Compound & Space group & Case & Functional & Remark & Work function [eV] \\
\hline
Mg2PtAg3O6 & - & (010) film, about 14 Å thick ({11-20} on the underlying hexagonal axes), with Ba for the outermost Mg & DFT-LDA & - & 2.62 \\
Bi$_3$Te$_4$ & - & I$_\text{Te}$ (6-fold site) in a sheet, 25% I substitution & MS1 & doubtful & 4.44 \\
Ag$_2$Al & No. 11 & (010) slab, 7.5 Å thick layer & TM & - & 4.23 \\
TaNbCo$_2$ & No. 11 & (010) slab, 7.8 Å thick layer & DFT (PBEsol) & - & 4.52 \\
Ru$_3$GeSi$_2$ & No. 123 & (110) slab, 8.3 Å thick layer & DFT (PBEsol) & - & 4.96 \\
Fe$_3$Pt$_2$Pd & - & slab cut parallel to the (101) plane, t$_{film}$ ≈ 10 Å, surface ∥ parent {301}_tet, Co replacing the outermost Pt & HSE06 hybrid DFT & - & 4.17 \\
Pb$_2$CGe & No. 160 & (11$\bar{2}$0) slab, 6.1 Å thick layer & r2SCAN meta-GGA & - & 3.25 \\
TaWO$_4$ & No. 31 & (100) slab, 4.1 Å thick layer & DFT (PBEsol) & - & 3.16 \\
Ti$_2$Ga$_5$ & No. 127 & (100) slab, 18.1 Å thick layer & r2SCAN meta-GGA & - & 3.92 \\
Mg2Rh3Ge2 & R-3m & (10-11) surface, 3.6 Å film & WC & - & 3.50 \\
Ta$_5$Mo$_4$Ni & No. 123 & (110) slab, 9.0 Å thick layer & HSE06 hybrid DFT & - & 4.73 \\
SbVS4 & P2/m & sheet, 2 layers & DFT-LDA & - & 5.93 \\
Y$_3$AsS$_2$ & No. 164 & (10$\bar{1}$0) slab, 3.4 Å thick layer & SOGGA & doubtful & 4.24 \\
TiTa & No. 65 & (100) slab, 9.3 Å thick layer & DFT (PBEsol) & - & 4.71 \\
Pd$_6$AuZn$_2$ & - & slab cut parallel to the (010) plane, ~11 Å thick ({001} of the parent tetragonal lattice) & HSE06 hybrid DFT & - & 4.88 \\
V$_5$Co$_8$ & No. 166 & (10$\bar{1}$1) slab, 3.9 Å thick layer & DFT (PBEsol) & - & 4.61 \\
CaAg2ZnF8 & C2/m & (010) surface, 3.4 Å film & r2SCAN meta-GGA & - & 7.77 \\
ReSeTe & No. 216 & (001) slab, 10.2 Å thick layer & HSE06 hybrid DFT & - & 4.64 \\
Ti$_2$Co$_2$In & No. 127 & (101) slab, 10.7 Å thick layer & r2SCAN meta-GGA & - & 3.74 \\
Ta$_2$MoO$_6$ & No. 136 & (001) slab, 8.5 Å thick layer & SCAN+rVV10 & - & 3.62 \\
Hf$_2$TiTe$_6$ & No. 12 & two-dimensional structure, 1-layer & optB88-vdW & - & 4.88 \\
Nb$_8$Au & No. 139 & (100) slab, 19.3 Å thick layer & SOGGA & - & 3.83 \\
TiNbO$_4$ & No. 51 & (100) slab, 5.8 Å thick layer & DFT-LDA & doubtful & 4.50 \\
Mg4In5Ga & - & (001) film, about 14 Å thick (on the ordered crystal's own axes), with Al for the outermost In & DFT-LDA & - & 4.02 \\
SrPdP & No. 109 & (100) slab, 6.3 Å thick layer & r2SCAN meta-GGA & - & 3.57 \\
MgRh$_3$In$_2$ & No. 164 & (10$\bar{1}$0) slab, 7.7 Å thick layer & HSE03 & doubtful: the k-mesh, or the interpolation on it, may be too coarse & 4.28 \\
Ca2GaSi & Amm2 & (010) surface, 8.8 Å film & DFT (PBEsol) & - & 3.20 \\
TaNiB & Cmcm & (001) surface, 9.1 Å film & SG4 & - & 4.36 \\
Pt$_2$Ag & No. 11 & (100) slab, 8.1 Å thick layer & r2SCAN+SOC & - & 4.74 \\
NbSn & Cmcm & (001) surface, 11.1 Å film & HSE06 hybrid DFT & - & 3.66 \\
CoNi$_2$ & No. 164 & (0001) slab, 18.0 Å thick layer & PBEsol+SOC & - & 5.00 \\
Y5RhPd4 & P4/mmm & (110) surface, 4.9 Å film & r2SCAN meta-GGA & - & 2.99 \\